{"compound": "clean Cu(111)", "system": "reaction Hf(NMe2)4 → C8H23HfN4* + H* (by C-H scission; Hf(NMe2)4 = tetrakis(dimethylamido)hafnium) at a full inhibitor layer of 1-octanethiol (bound by OctSH → C8H17S* + ½ H2; 6.1 per nm²), less one molecule per cell,, 1.48 nm² cell, gas at 10 Pa", "method": "transition-state theory on rev-vdW-DF2//r2SCAN+rVV10", "remark": "not checked against measurements; from a constrained structure, not a true saddle; with estimated vibrations", "Arrhenius activation energy for reaction from the adsorbed state (250 °C) [eV]": 5.04, "log10(k/s⁻¹) from the adsorbed state at 250 °C": -38.6, "log10 of the reaction probability at 250 °C": -53.7}
{"compound": "amorphous HfO₂ surface bearing 6.7 OH groups per nm²", "system": "reaction [C2H3O2]* + Hf(MeCp)2Me(OMe) → Me* + [C2H3O2]Hf(MeCp)2(OMe)* (Hf(MeCp)2Me(OMe) = methoxo(methyl)bis(methylcyclopentadienyl)hafnium) at a full inhibitor layer of acetic acid (bound by AcOH + OH* → C2H3O2* + H2O; 6.7 per nm²), 1.19 nm² cell, gas at 10 Pa", "method": "transition-state theory on r2SCAN+rVV10", "remark": "not checked against measurements; one patch of a glass that a learned potential made; other bonds change too; with estimated vibrations", "Arrhenius activation energy for reaction from the adsorbed state (250 °C) [eV]": 1.93, "log10 of the prefactor of the reaction from the adsorbed state in s⁻¹ at 250 °C": 10.8, "log10(k/s⁻¹) from the adsorbed state at 250 °C": -7.7, "lg(k_rev/s⁻¹), T = 250 °C": 11.1, "log10 of forward reaction events per site per second at 250 °C, disregarding the reverse reaction": -15.1}
{"compound": "(2×1)-reconstructed Si(100) with each dimer capped by one OH and one H (OH groups all on the same side of the row)", "system": "reaction O-[C3H9Si]* + Ru(EtCp)2 → O-Ru(EtCp)* + [C3H9Si]EtCp (Ru(EtCp)2 = bis(ethylcyclopentadienyl)ruthenium) at a full inhibitor layer of (dimethylamino)trimethylsilane (bound by SiMe3(NMe2) + H* → SiC3H9* + C2H7N; 3.4 per nm²), 1.18 nm² cell, gas at 10 Pa", "method": "transition-state theory on optB88-vdW//r2SCAN+rVV10", "remark": "not checked against measurements; crowded by its periodic images; from a constrained structure, not a true saddle; with estimated vibrations", "Arrhenius activation energy for reaction from the adsorbed state (250 °C) [eV]": 6.74, "log10(k/s⁻¹) from the adsorbed state at 250 °C": -53.8}
{"compound": "amorphous Si₃N₄ surface with 4.3 NH₂ nm⁻² and 4.3 NH nm⁻²", "system": "reaction N-H* + HfCl4 → N-HfCl3* + HCl at a full inhibitor layer of butanoic acid (bound by nPrCOOH + NH2* → C4H7O2* + NH3; 4.3 per nm²), 1.16 nm² cell, gas at 10 Pa", "method": "transition-state theory on r2SCAN+rVV10", "remark": "not checked against measurements; from a constrained structure, not a true saddle; its edge-sharing tetrahedra may be unusually reactive; one patch of a glass that a learned potential made; the slab has a lower form; the true top may be higher; with estimated vibrations", "Arrhenius activation energy for reaction from the adsorbed state (250 °C) [eV]": 1.44, "log10 of the prefactor of the reaction from the adsorbed state in s⁻¹ at 250 °C": 13.1, "log10(k/s⁻¹) from the adsorbed state at 250 °C": -0.7, "log10 of the reaction probability at 250 °C": -7.9}
{"compound": "amorphous TiO2 with 4.1 OH per nm²", "system": "reaction Ru(tmm)(CO)3 → Ru(tmm)(CO)2* + CO (Ru(tmm)(CO)3 = tricarbonyl(trimethylenemethane)ruthenium) at a full inhibitor layer of acetic acid (bound by AcOH + OH* → C2H3O2* + H2O; 4.1 per nm²), 1.46 nm² cell, gas at 10 Pa", "method": "transition-state theory on r2SCAN+rVV10", "remark": "not checked against measurements; an unconfirmed saddle; one patch of a glass that a learned potential made; with estimated vibrations", "Arrhenius activation energy for reaction from the adsorbed state (250 °C) [eV]": 1.90, "log10 of the prefactor of the reaction from the adsorbed state in s⁻¹ at 250 °C": 12.7, "log10(k/s⁻¹) from the adsorbed state at 250 °C": -5.5, "lg(k_rev/s⁻¹), T = 250 °C": 8.6, "log10 of the reaction probability at 250 °C": -16.6}
{"compound": "methylated amorphous SiO2 (a model of SiOCH), with 2.8 Si-CH3 and 1.4 OH per nm², carrying the product of O-H* + Ru(EtCp)(dmpd) → O-Ru(EtCp)* + Hdmpd", "system": "reaction Ru(EtCp)* + H2 → RuH(EtCp)* + H* (with that H on an atom that held the fragment), 1.45 nm² cell, gas at 10 Pa", "method": "transition-state theory on HSE06-D3(BJ)//r2SCAN+rVV10", "remark": "not checked against measurements; one patch of a glass that a learned potential made; the precursor's own reaction is doubtful; the slab may have a lower form", "Arrhenius activation energy for reaction from the adsorbed state (250 °C) [eV]": 0.88, "log10(k/s⁻¹) from the adsorbed state at 250 °C": 4.7, "lg(k_rev/s⁻¹), T = 250 °C": 12.8, "log10 of forward reaction events per site per second at 250 °C, disregarding the reverse reaction": -1.2}
{"compound": "NH₂/NH₃-terminated AlN(0001), with NH₂ on 3/4 and NH₃ on 1/4 of the topmost Al atoms", "system": "reaction Ru(tmm)(CO)3 → Ru(tmm)(CO)2* + CO (Ru(tmm)(CO)3 = tricarbonyl(trimethylenemethane)ruthenium), 1.00 nm² cell, gas at 10 Pa", "method": "transition-state theory on r2SCAN+rVV10", "remark": "this method missed its lab check on sticking probabilities; the polar slab has an unscreened field; the saddle may be that of another motion", "Arrhenius activation energy for reaction from the adsorbed state (250 °C) [eV]": 1.77, "log10 of the prefactor of the reaction from the adsorbed state in s⁻¹ at 250 °C": 13.2, "log10(k/s⁻¹) from the adsorbed state at 250 °C": -3.8, "lg(k_rev/s⁻¹), T = 250 °C": 5.1, "log10 of the reaction probability at 250 °C": -16.8}
{"compound": "clean Mo(110)", "system": "reaction CF3C2H4SH → C3H4F3S* + H* (by S-H scission), 1.12 nm² cell, gas at 10 Pa", "method": "transition-state theory on rev-vdW-DF2//r2SCAN+rVV10", "remark": "this method missed its lab check on sticking probabilities", "Arrhenius activation energy for reaction from the adsorbed state (250 °C) [eV]": 0.15, "log10(k/s⁻¹) from the adsorbed state at 250 °C": 11.1, "lg(k_rev/s⁻¹), T = 250 °C": -4.4, "log10 of the reaction probability at 250 °C": 0.0}
{"compound": "clean TiN(100)", "system": "reaction [C4H9S]* + MoF6 → F* + [C4H9S]MoF5* at a full inhibitor layer of butanethiol (bound by BuSH → C4H9S* + ½ H2; 5.6 per nm²), 1.78 nm² cell, gas at 10 Pa", "method": "transition-state theory on r2SCAN+rVV10", "remark": "not checked against measurements; from a constrained structure, not a true saddle; its electronic state is in doubt; the adsorbed precursor is ionized, so this holds only at about one per cell; the reference layer relaxed to a lower form; the top may be a constrained point on the way into the layer; with estimated vibrations", "Arrhenius activation energy for reaction from the adsorbed state (400 °C) [eV]": 1.65, "log10 of the prefactor of the reaction from the adsorbed state in s⁻¹ at 400 °C": 12.2, "log10(k/s⁻¹) from the adsorbed state at 400 °C": -0.2}
{"compound": "a-Si₂N₂O surface with 1.7 NH₂ nm⁻², 3.4 OH nm⁻² and 3.4 NH nm⁻²", "system": "reaction O-H* + SiMe3(NMe2) → O-SiMe3* + HNMe2 (SiMe3(NMe2) = (dimethylamino)trimethylsilane), 1.18 nm² cell, gas at 10 Pa", "method": "transition-state theory on HSE06-D3(BJ)//r2SCAN+rVV10", "remark": "r2SCAN+rVV10 missed its lab check on sticking probabilities; its edge-sharing tetrahedra may be unusually reactive; one patch of a glass that a learned potential made; the slab has a lower form", "Arrhenius activation energy for reaction from the adsorbed state (250 °C) [eV]": 0.61, "log10(k/s⁻¹) from the adsorbed state at 250 °C": 5.5, "lg(k_rev/s⁻¹), T = 250 °C": -1.0, "log10 of the reaction probability at 250 °C": -5.3}
{"compound": "amorphous Al2O3 with 7.2 OH per nm²", "system": "reaction O-H* + MoO2Cl2 → O-MoO2Cl* + HCl at a full inhibitor layer of butyltrihydroxysilane (bound by Si(nBu)(OH)3 + OH* → SiC4H11O3* + H2O; 3.6 per nm²), less one molecule per cell,, 1.11 nm² cell, gas at 10 Pa", "method": "transition-state theory on HSE06-D3(BJ)//r2SCAN+rVV10", "remark": "not checked against measurements; an unconfirmed saddle; one patch of a glass that a learned potential made; the slab has a lower form; with estimated vibrations", "Arrhenius activation energy for reaction from the adsorbed state (400 °C) [eV]": 0.17, "log10(k/s⁻¹) from the adsorbed state at 400 °C": 11.9, "lg(k_rev/s⁻¹), T = 400 °C": 13.0, "log10 of the reaction probability at 400 °C": 0.0}
{"compound": "amorphous Ta₂O₅ surface bearing 4.7 OH groups per nm²", "system": "reaction O-H* + HfCl4 → O-HfCl3* + HCl at a full inhibitor layer of acetic acid (bound by AcOH + OH* → C2H3O2* + H2O; 3.9 per nm²), less one molecule per cell,, 1.27 nm² cell, gas at 10 Pa", "method": "transition-state theory on ωB97M-V//r2SCAN+rVV10", "remark": "not checked against measurements; one patch of a glass that a learned potential made; the slab has a lower form; with estimated vibrations", "Arrhenius activation energy for reaction from the adsorbed state (250 °C) [eV]": 0.64, "log10(k/s⁻¹) from the adsorbed state at 250 °C": 7.0, "log10 of the reaction probability at 250 °C": 0.0}
{"compound": "bare Ru(0001)", "system": "reaction Ru(dmpd)2 → C14H21Ru* + H* (by C-H scission; Ru(dmpd)2 = bis(2,4-dimethylpentadienyl)ruthenium) at a full inhibitor layer of (dimethylamino)trimethylsilane (bound by SiMe3(NMe2) → SiC5H14N* + ½ H2; 1.9 per nm²), 1.57 nm² cell, gas at 10 Pa", "method": "transition-state theory on r2SCAN+rVV10", "remark": "not checked against measurements; an unconfirmed saddle; the inhibitors move aside, over an unknown barrier; with estimated vibrations", "Arrhenius activation energy for reaction from the adsorbed state (250 °C) [eV]": 0.50, "log10 of the prefactor of the reaction from the adsorbed state in s⁻¹ at 250 °C": 12.3, "log10(k/s⁻¹) from the adsorbed state at 250 °C": 7.5, "lg(k_rev/s⁻¹), T = 250 °C": 6.3, "log10 of the reaction probability at 250 °C": -9.3}
{"compound": "clean Co(0001)", "system": "reaction Ru(EtCp)2 → C14H17Ru* + H* (by C-H scission; Ru(EtCp)2 = bis(ethylcyclopentadienyl)ruthenium), 0.84 nm² cell, gas at 10 Pa", "method": "transition-state theory on optB88-vdW//r2SCAN+rVV10", "remark": "r2SCAN+rVV10 missed its lab check on sticking probabilities; a lower, reacted state exists; crowded by its periodic images; the saddle may be that of another motion; with estimated vibrations", "Arrhenius activation energy for reaction from the adsorbed state (250 °C) [eV]": 0.63, "log10(k/s⁻¹) from the adsorbed state at 250 °C": 6.3, "lg(k_rev/s⁻¹), T = 250 °C": 3.9, "log10 of the reaction probability at 250 °C": -0.6}
{"compound": "clean W(110)", "system": "reaction Hf(OiPr)4 → Hf(OiPr)3* + OiPr* (Hf(OiPr)4 = tetraisopropoxohafnium) at a full inhibitor layer of butanethiol (bound by BuSH → C4H9* + S* + ½ H2; 2.7 per nm²), 1.48 nm² cell, gas at 10 Pa", "method": "transition-state theory on rev-vdW-DF2//r2SCAN+rVV10", "remark": "not checked against measurements; an unconfirmed saddle; its electronic state is in doubt; the inhibitors move aside, over an unknown barrier; with estimated vibrations", "Arrhenius activation energy for reaction from the adsorbed state (250 °C) [eV]": 1.16, "log10(k/s⁻¹) from the adsorbed state at 250 °C": -0.9, "log10 of forward reaction events per site per second at 250 °C, disregarding the reverse reaction": -9.0}
{"compound": "native oxide of molybdenum, modeled as amorphous MoO₃ with 4.1 OH per nm²", "system": "reaction O-H* + Ru(tmm)(CO)3 → O-Ru(CO)3(tmm·H)* (Ru(tmm)(CO)3 = tricarbonyl(trimethylenemethane)ruthenium) at a full inhibitor layer of (dimethylamino)trimethylsilane (bound by SiMe3(NMe2) + H* → SiC3H9* + C2H7N; 2.7 per nm²), less one molecule per cell,, 1.46 nm² cell, gas at 10 Pa", "method": "transition-state theory on rev-vdW-DF2//r2SCAN+rVV10", "remark": "not checked against measurements; a structure isn't fully relaxed; from a constrained structure, not a true saddle; one patch of a glass that a learned potential made; with estimated vibrations", "Arrhenius activation energy for reaction from the adsorbed state (250 °C) [eV]": 0.70, "log10(k/s⁻¹) from the adsorbed state at 250 °C": 6.5, "log10 of forward reaction events per site per second at 250 °C, disregarding the reverse reaction": -0.8}
{"compound": "Cu2O(100) with 5.6 bridging OH per nm² (a model of copper's native oxide), carrying the product of O-H* + Ru(PhEt)(Et-chd) → O-Ru(PhEt)(Et-chd·H)*", "system": "reaction Ru(PhEt)(Et-chd·H)* + H2 → Ru(Et-chd·H)(H2)* + PhEt, 1.43 nm² cell, gas at 10 Pa", "method": "transition-state theory on rev-vdW-DF2//r2SCAN+rVV10", "remark": "not checked against measurements; a lower path may exist; from a constrained structure, not a true saddle; with estimated vibrations", "Arrhenius activation energy for reaction from the adsorbed state (250 °C) [eV]": 0.93, "log10(k/s⁻¹) from the adsorbed state at 250 °C": 2.4, "log10 of the reaction probability at 250 °C": -9.9}
{"compound": "hydroxylated monoclinic ZrO₂ (1̄11) surface with a bridging OH density of 4.5 nm⁻²", "system": "reaction Ru(tmm)(CO)3 → Ru(tmm)(CO)2* + CO (Ru(tmm)(CO)3 = tricarbonyl(trimethylenemethane)ruthenium) at a full inhibitor layer of 3-hexyne (bound by hexyne + H* → C6H11*; 3.0 per nm²), 1.33 nm² cell, gas at 10 Pa", "method": "transition-state theory on r2SCAN+rVV10", "remark": "not checked against measurements; from a constrained structure, not a true saddle; with estimated vibrations", "Arrhenius activation energy for reaction from the adsorbed state (250 °C) [eV]": 4.29, "log10 of the prefactor of the reaction from the adsorbed state in s⁻¹ at 250 °C": 12.9, "log10(k/s⁻¹) from the adsorbed state at 250 °C": -28.4, "log10 of the reaction probability at 250 °C": -42.6}